First-principles data

Crystal & System & Functional & Remark & Reaction energy of the ligand's uptake [eV] \\
\hline
SrF$_{2}$ (111) & reaction Sr(acnac)* + F* + Hacnac(g) → Sr(acnac)2* + HF(g) (acnac = 4-iminopent-2-en-2-olate) at a top Sr atom (originally bonded to 7 F), lateral cell area of 1.29 nm² & HSE06-D3(BJ)//r2SCAN+rVV10 & not checked against measurements & 0.70 \\
CoF$_{2}$ (110) & reaction Co(CH3)* + F* + Al(CH3)3(g) → Co(CH3)2* + AlF(CH3)2(g) at a top Co atom (originally bonded to 5 F), lateral cell area of 1.25 nm² & RPBE//r2SCAN+rVV10 & not checked against measurements; its electronic state is in doubt & -0.08 \\
clean (010) facet of β-Ga$_{2}$O$_{3}$ & reaction GaCl3(NMe3)* + NMe3(g) → GaCl3(NMe3)2* at a top Ga atom (originally bonded to 3 O), lateral cell area of 1.37 nm² & HSE06-D3(BJ)//r2SCAN+rVV10 & not checked against measurements; a state may be metastable; the surface is metastable, as it has a lower form & -0.17 \\
LaF$_{3}$ (0001) & reaction La(OH)* + F* + H2O(g) → La(OH)2* + HF(g) at a top La atom (originally bonded to 9 F), lateral cell area of 1.33 nm² & rev-vdW-DF2//r2SCAN+rVV10 & not checked against measurements & 0.58 \\
GaF$_{3}$(01$\bar{1}$2) slab at its fivefold-coordinated site & reaction Ga(C2H5)* + F* + Zn(C2H5)2(g) → Ga(C2H5)2* + ZnF(C2H5)(g) at a top Ga atom (originally bonded to 5 F), lateral cell area of 2.01 nm² & r2SCAN+rVV10 & not checked against measurements; a state may be metastable & 0.99 \\
fluorinated rutile SnO2(110), with 9.3 F per nm² & reaction Sn(NH3)* + NH3(g) → Sn(NH3)2* at a top Sn atom (originally bonded to 5 O and 1 F), 1.29 nm² cell & ωB97M-V//r2SCAN+rVV10 & not checked against measurements; a state may be metastable; sensitive to the slab's thickness & 0.52 \\
NiF$_{2}$ (110) & reaction Ni* + F* + Ga(NMe2)3(g) → Ni(NMe2)* + GaF(NMe2)2(g) at a top Ni atom (originally bonded to 5 F), lateral cell area of 1.20 nm² & HSE06-D3(BJ)//r2SCAN+rVV10 & not checked against measurements & 0.80 \\
α-AlF$_{3}$(01$\bar{1}$2) at the hexacoordinated surface site & reaction Al* + PMe3(g) → Al(PMe3)* at a top Al atom (originally bonded to 6 F), lateral cell area of 1.92 nm² & HSE06-D3(BJ)//r2SCAN+rVV10 & not checked against measurements; a state may be metastable & -1.81 \\
HfF$_{4}$ ($\bar{1}$11) & reaction Hf(CH3)* + F* + CH4(g) → Hf(CH3)2* + HF(g) at a top Hf atom (originally bonded to 6 F), lateral cell area of 1.78 nm² & ωB97M-V//r2SCAN+rVV10 & not checked against measurements & 2.39 \\
HfF$_{4}$ (100) & reaction Hf* + DME(g) → Hf(DME)* (DME = 1,2-dimethoxyethane) at a top Hf atom (originally bonded to 6 F), lateral cell area of 1.52 nm² & HSE06-D3(BJ)//r2SCAN+rVV10 & not checked against measurements & -1.63 \\
fluorinated monoclinic HfO2(-111), with 18.3 F per nm² & reaction Hf(NMe2)* + F* + HNMe2(g) → Hf(NMe2)2* + HF(g) at a top Hf atom (originally bonded to 6 F; already out on the surface, 6.3 Å from its lattice site), in a rebuilt form of the surface, 1.31 nm² cell & HSE06-D3(BJ)//r2SCAN+rVV10 & not checked against measurements; includes a rearrangement of the surface; the surface has many rebuilt forms, and lower ones may exist; the surface is metastable, as it has a lower form & 0.94 \\
alpha-PdCl$_{2}$(110) & reaction Pd(N2H4)* + N2H4(g) → Pd(N2H4)2* at a top Pd atom (originally bonded to 4 Cl), lateral cell area of 1.55 nm² & r2SCAN+rVV10 & not checked against measurements & -1.98 \\
surface-fluorinated bixbyite Y$_{2}$O$_{3}$(111) (F coverage: 3.1 atoms/nm²) & reaction Y* + PMe3(g) → Y(PMe3)* at a top Y atom (originally bonded to 3 O and 3 F), lateral cell area of 1.94 nm² & rev-vdW-DF2//r2SCAN+rVV10 & not checked against measurements; a state may be metastable & -0.63 \\
β-phase ZrF$_{4}$($\bar{1}$11) & reaction ZrI3* + F* + SiI4(g) → ZrI4* + SiFI3(g) at a top Zr atom (originally bonded to 6 F), lateral cell area of 1.80 nm² & RPBE//r2SCAN+rVV10 & not checked against measurements & 0.40 \\
SnF4(001) & reaction Sn(tfac)* + F* + Htfac(g) → Sn(tfac)2* + HF(g) (tfac = trifluoroacetylacetonate) at a top Sn atom (originally bonded to 6 F), 1.65 nm² cell & ωB97M-V//r2SCAN+rVV10 & not checked against measurements & 0.03 \\
ZnF$_{2}$(110) plus one ZnF$_{2}$ unit & reaction Zn* + F* + SiBr4(g) → ZnBr* + SiFBr3(g) at the added Zn atom (originally bonded to 5 F), lateral cell area of 1.65 nm² & ωB97M-V//r2SCAN+rVV10 & not checked against measurements & -1.12 \\
δ-ZnCl2(100) & reaction Zn* + Cl* + Htfac(g) → Zn(tfac)* + HCl(g) (tfac = trifluoroacetylacetonate) at a top Zn atom (originally bonded to 4 Cl), 1.82 nm² cell & rev-vdW-DF2//r2SCAN+rVV10 & not checked against measurements & 0.52 \\
MgF$_{2}$ (110) & reaction MgI* + F* + SiI4(g) → MgI2* + SiFI3(g) at a top Mg atom (originally bonded to 5 F), lateral cell area of 1.58 nm² & ωB97M-V//r2SCAN+rVV10 & not checked against measurements; a state may be metastable & 0.61 \\
clean (0001)-oriented α-Al$_{2}$O$_{3}$ slab & reaction AlCl3* + DME(g) → AlCl3(DME)* (DME = 1,2-dimethoxyethane) at a top Al atom (originally bonded to 3 O), lateral cell area of 1.37 nm² & ωB97M-V//r2SCAN+rVV10 & not checked against measurements; a state may be metastable & 0.49 \\
amorphous-state HfOF$_{2}$ & reaction Hf* + F* + Hacac(g) → Hf(acac)* + HF(g) at a top Hf atom (originally bonded to 6 F), lateral cell area of 1.39 nm² & RPBE//r2SCAN+rVV10 & not checked against measurements; one site of one small amorphous model & 0.09 \\
CoCl2(10-14) & reaction Co(OH)* + Cl* + H2O(g) → Co(OH)2* + HCl(g) at a top Co atom (originally bonded to 5 Cl), 1.49 nm² cell & ωB97M-V//r2SCAN+rVV10 & not checked against measurements; a structure isn't fully relaxed & 0.44 \\
chlorinated m-HfO$_{2}$($\bar{1}$11), Cl areal density 9.2 × 10¹⁴ cm⁻² & reaction Hf(CF3COO)3* + Cl* + CF3COOH(g) → Hf(CF3COO)4* + HCl(g) at a top Hf atom (originally bonded to 4 O and 3 Cl), lateral cell area of 1.31 nm² & ωB97M-V//r2SCAN+rVV10 & not checked against measurements; includes the strain of a crowded layer; may include a rearrangement of the surface & -0.20 \\
CdF$_{2}$ (111) & reaction Cd* + F* + C2H6(g) → Cd(C2H5)* + HF(g) at a top Cd atom (originally bonded to 7 F), lateral cell area of 1.50 nm² & HSE06-D3(BJ)//r2SCAN+rVV10 & not checked against measurements; a state may be metastable & 1.95 \\
uncovered (110) surface of GeO$_{2}$ in the rutile structure & reaction Ge(HCOO)2* + HCOOH(g) → Ge(HCOO)3* + H* (on O) at a top Ge atom (originally bonded to 5 O), lateral cell area of 1.43 nm² & ωB97M-V//r2SCAN+rVV10 & not checked against measurements; a state may be metastable; sensitive to the slab's thickness & -0.99 \\